{"compound": "NiPt2Fe(100) surface", "space_group": "#119", "system": "7.4 Å film", "method": "AM05", "remark": "doubtful: it includes the strain energy of another functional's geometry", "surface energy [J m-2]": 2.51}